Computed values

Within r2SCAN, intrinsic part, bands filled at 300 K, V6RuTl [Pm-3] is found to have a σSH (r2SCAN) of -193 ħ/e S/cm and a σSH (r2SCAN, spin ∥ spin current) of 3 ħ/e S/cm.